Simulation summary

sX-LDA run on CsMgI3 (space group P63/mmc), (10-10) surface, 7.0 Å film finished: ionization energy = 5.96 eV
HSE run on Cs₂In₂As₂O (space group C2/m, monoclinic), (110) slab, 12.1-Å-thick slab finished: theoretical smallest direct gap = 1.605 eV
HSE run on copper indium sulfide (CuInS₂) (space group Pna2₁, orthorhombic), (010) slab, 7.7-Å-thick slab finished: ionization energy = 5.96 eV; vs lab value: CuInS2 (I-42d): ionisation energy = 5.05 eV
HSE run on Au₂GeSb (space group Pmmn, orthorhombic) finished: theoretical band gap = 0.00 eV
r2SCAN+rVV10 run on tin platinum selenide Sn₂PtSe₆ (space group C2/m, monoclinic) finished: lattice constant a = 13.71 Å, lattice constant b = 3.794 Å, lattice constant c = 8.802 Å, density = 6.766 g/cm³, mean distance to the nearest neighbour = 2.598 Å, β of the conventional cell = 103.6 °
AM05 run on calcium iridium gallium silicide Ca₂Ir₂GaSi (space group P4mm, tetragonal), Y incorporated on the Ca sublattice (8-fold site), 1 of 8 replaced (remark: doubtful: it includes the strain energy of another functional's geometry) finished: substitution energy = -0.42 eV
r²SCAN run on calcium rhodium fluoride Ca₂RhF₈ (space group C2/m, monoclinic), (001) slab, 4.2-Å-thick slab finished: ionization energy = 8.31 eV
BLYP run on magnesium metagermanate ilmenite, Ru incorporated on the Ge sublattice, Ru doping level: 25% finished: net spin moment of the cell = 2 μB, largest spin moment on one atom = 1.382 μB
r2SCAN+D3(BJ)-ATM run on ZnInNO (space group Pca2₁, orthorhombic), (100) slab, 14.7-Å-thick slab finished: surface energy = 1.39 J/m2
HSE run on strontium stannate (SrSnO₃) (space group P2₁/m, monoclinic) finished: theoretical widest gap near the Fermi level = 3.933 eV, theoretical gap between filled and empty levels = 3.933 eV; vs lab value: SrSnO3 (orthorhombic, Pnma): optical gap = 3.88 eV (powder, UV-Vis reflectance)
EAM (force field) run on intermetallic Ta₅TiWCo₅ (space group Cm, monoclinic) (remark: not the ground state) finished: transverse speed of sound in a polycrystal = 1.614 km/s, elastic Debye temperature = 221.4 K
HISS run on lanthanum ruthenium gallium boride LaRu₂Ga₂B (space group P4/mmm, tetragonal), Cd incorporated on the Ga sublattice, 1 of 8 replaced finished: density of states within about 0.4 eV of the Fermi level = 0.253 states/eV per atom
r²SCAN run on double perovskite Sr₂CrNbO₆ (remark: not the ground state) finished: bulk modulus = 183 GPa
r²SCAN run on Ta3Mo2 (space group I4/mmm), (110) surface, 9.1 Å film finished: mean distance to the nearest neighbour = 2.702 Å, distance between the film's outermost nuclei = 6.783 Å, shortest distance between two atoms = 2.666 Å
MACE-MPA-0+D3(BJ) (machine-learned potential) run on CsRbSnBr6 (space group F-43m) finished: bulk modulus = 11 GPa
r2SCAN+D3(BJ) run on Pt₃Sn₂SeS₉ (space group Cm, monoclinic), 2D slab, layer count 1 (remark: doubtful) finished: ionization energy = 6.07 eV
GFN1-xTB (tight binding) run on Ge₇C (space group P-43m, cubic) finished: density of states within about 0.4 eV of the Fermi level = 0.124 states/eV per atom
GGA-PBEsol run on hafnium germanide Hf₃Ge₂ (space group P4/mbm, tetragonal) finished: formation energy = -0.77 eV/atom
HSE run on TlHF2 (space group C2/m) finished: theoretical band gap = 4.77 eV
HSE12s run on Ba₄SnSi₂Ge₉ (space group Cm, monoclinic) (remark: doubtful: it includes the strain energy of another functional's geometry) finished: energy of mixing from Ba4Sn3Ge9 and Ba4Si3Ge9 in the Cm structure = 4.705 meV/atom
r²SCAN run on Mg2Y3In (space group P-3m1), Cd substituting for In, 25% Cd finished: density of states within about 0.4 eV of the Fermi level = 0.803 states/eV per atom
r2SCAN+rVV10 run on palladium gallium arsenide Pd₇GaAs₂ (space group I4/mmm, tetragonal), Si incorporated on the Ga sublattice, 1 of 5 replaced finished: substitution energy = 0.43 eV
HSE run on FrCuAs (space group C2/m), (010) surface, 6.2 Å film finished: ionization energy = 3.26 eV
HSE run on MgCd₃STe₃ (space group R3m, rhombohedral), (11-20) slab, 11.2-Å-thick slab finished: ionization energy = 5.98 eV
HSE run on SrNi₂As₂O₈ (space group R-3, rhombohedral), neutral missing O atom (4-fold site), 52-site supercell finished: theoretical widest gap near the Fermi level = 3.882 eV, theoretical gap between filled and empty levels = 3.882 eV, net spin moment of the cell = 16 μB, largest spin moment on one atom = 1.752 μB
GGA-PBEsol run on Al6C3N2 (space group R-3m), Re substituting for Al (next to 1 N), 1 in 24 (remark: doubtful: the moment doesn't fit the electron count, so bands are partly filled on this k-mesh) finished: net spin moment of the cell = 0.621 μB, largest spin moment on one atom = 0.073 μB
PET-MAD-S 1.6 (machine-learned potential) run on beryllium zinc tin arsenide BeZnSn₂As₄ (space group I-4, tetragonal) finished: bulk modulus = 61 GPa
MACE-MPA-0 (machine-learned potential) run on indium lutetium oxide InLuO₃ (space group Cmcm, orthorhombic) finished: volume = 12.3 Å³/atom
MS-PBEl run on BaPtGa2 (space group R-3m) finished: density of states within about 0.4 eV of the Fermi level = 0.665 states/eV per atom
MACE-MPA-0 (machine-learned potential) run on SrHfB₂C₂ (space group P-3m1, trigonal), P incorporated on the C sublattice, 1 of 8 replaced finished: substitution energy = 0.02 eV
HSE run on intermetallic CoNi₅Cu₄ (space group P4/mmm, tetragonal), (110) slab, 5.2-Å-thick slab (remark: doubtful: the cells may be in different spin or electronic states, so their differences needn't come from the stated change) finished: net magnetic moment = 0.66 μB/atom
PET-OMAD-S (machine-learned potential) run on strontium magnesium platinum silicide SrMgPt₂Si₂ (space group P-3m1, trigonal), neutral missing Si atom, 54-atom cell, μ_i = μ_i(pure element) finished: formation energy = 1.53 eV